DFT results

rVV10 gives Hg at the Ga position (site 1 of 3) in m-gallium(II) telluride (16.7% Hg doping) (remark: doubtful) a net spin magnetic moment per cell of 0.097 μ_B and a max. atomic spin moment m_s of 0.050 μ_B.
r2SCAN+SOC predicts that the (110) surface of MnCu2Al Heusler alloy (space group Fm-3m) (4.1 Å film) has a calculated band-gap energy of 0.0 eV. Measurements on bulk MnCu2Al (Heusler, Fm-3m) find a band gap of 0 eV (metallic, no gap).
vdW-DF-cx gives the (11-20) surface of CoPt2Ni (space group R-3m) (4.0 Å film) a work function φ of 4.8 eV.
HSE06+D3(BJ) gives Mn at the Cu position in orthorhombic AsCuSe2 (space group No. 62) (6.25% Mn doping) (remark: doubtful: the moment doesn't fit the electron count, so bands are partly filled on this k-mesh) a calculated widest band gap in the vicinity of the Fermi level of 0.841 eV, a calculated energy separation between the highest filled and lowest empty states of 0.000 eV, a net spin magnetic moment per cell of 5.001 μ_B and a max. atomic spin moment m_s of 4.423 μ_B.
vdW-DF2 gives rhombohedral AuCa2Pd3 (space group No. 166) a mean density of states in a window of roughly ±0.4 eV centred on E_F of 0.430 states/eV per atom.
PBEsol predicts that the (010) surface plane of orthorhombic CCsNSe (space group No. 62) (thickness t = 6.3 Å) has an electron affinity (EA) of 1.5 eV.
HSE06 gives tetragonal CaCl2Cs2I2 (space group No. 139) a calculated band-gap energy of 5.4 eV.
r²SCAN predicts that tetragonal CaTiO3 (space group I4/mcm) has a heat of formation of -3.5 eV/atom. Experiment gives CaTiO3 (perovskite, Pnma) a formation enthalpy of -1660.8 kJ/mol (298 K).
r2SCAN+rVV10 predicts that hexagonal Ca2La3Sn3 (space group No. 193) (remark: doubtful: the average over energy may be far from the value at the Fermi level itself, and can even change the other way) has a mean density of states in a window of roughly ±0.4 eV centred on E_F of 0.470 states/eV per atom.
PBEsol predicts that a neutral Ni vacancy (site 4 of 4) in tetragonal Hf2MnNi9 (space group No. 123) (calculated in a cell of 48 atoms) has an average outward movement of the atoms coordinating the defect site of -0.018 angstrom and a maximum host-atom displacement of 0.117 angstrom.
HSE06 gives the (001) surface plane of tetragonal Co4P2Zr (space group No. 136) (thickness t = 3.5 Å) a magnetic moment per atom of 0.9 μB per atom.
r²SCAN predicts that Ga substituting for In in Pt7In (space group Fm-3m) (1 in 8) has a cell parameter a of 7.944 angstrom, an average distance from the dopant site to its 12 nearest neighbors of 2.769 angstrom and a volume change per atom of -0.460 %.
PBEsol gives the (100) surface plane of tetragonal Mg2Rh2Zn (space group No. 127) (thickness t = 12.9 Å) (remark: doubtful) a mean density of states in a window of roughly ±0.2 eV centred on E_F of 0.424 states/eV per atom.
HSE06 predicts that the (11-20) surface plane of rhombohedral HgSSeZn (space group No. 160) (thickness t = 8.1 Å) has a calculated minimum vertical band gap of 2.092 eV.
PBEsol gives a neutral Y vacancy (next to 1 Ir and 5 Te) in Y4IrTe3 (space group Cmmm) (32-atom cell, from the pure elements) a ΔE_f of 2.1 eV.
HSE06 gives monoclinic CaCuScSe3 (space group No. 11) a calculated band-gap energy of 1.3 eV.
OFR2 gives Sn at the Cr position (site 1 of 2) in orthorhombic Cr3C2 (chrome carbide) (space group No. 63) (1 out of 18) a mean density of states in a window of roughly ±0.4 eV centred on E_F of 0.769 states/eV per atom.
r²SCAN predicts that Li substituting for Cu in NbRh2Cu (space group P4/mmm) (1 in 8) has a cell parameter a of 3.992 angstrom, a cell parameter along the c axis of 3.524 angstrom, an average distance from the dopant site to its 12 nearest neighbors of 2.718 angstrom and a volume change per atom of 0.041 %.
PBEsol predicts that tetragonal Hf5MnSb2 (space group No. 140) has a cell parameter a of 10.83 angstrom, a cell parameter along the c axis of 5.481 angstrom, a ρ of 12.31 g/cm³, a mean nearest-neighbour (NN) spacing of 2.736 angstrom and a shortest interatomic distance d_min of 2.685 angstrom.
PBEsol gives a neutral Ti vacancy (5-fold site) in monoclinic Ca4O11Ti4 (space group No. 6) (calculated in a cell of 38 atoms) an average outward movement of the atoms coordinating the defect site of 0.103 angstrom and a maximum host-atom displacement of 0.713 angstrom.
r²SCAN predicts that the (100) surface plane of tetragonal Na2O4RbSb (space group No. 121) (thickness t = 11.9 Å) has a γ_surf of 0.6 J/m2.
r²SCAN predicts that the (010) surface plane of monoclinic Bi3SbTe2 (space group No. 15) (thickness t = 20.9 Å) has a mean density of states in a window of roughly ±0.2 eV centred on E_F of 0.560 states/eV per atom.
HSE06 predicts that V substituting for Mo in CrMoF6 (space group R-3) (1 in 4) has a calculated widest band gap in the vicinity of the Fermi level of 2.433 eV, a calculated energy separation between the highest filled and lowest empty states of 2.433 eV, a net spin magnetic moment per cell of 23 μ_B and a max. atomic spin moment m_s of 2.618 μ_B.
BEEF-vdW predicts that the (010) surface plane of orthorhombic MgNi5P2 (space group No. 71) (thickness t = 6.4 Å) has a mean density of states in a window of roughly ±0.2 eV centred on E_F of 0.891 states/eV per atom.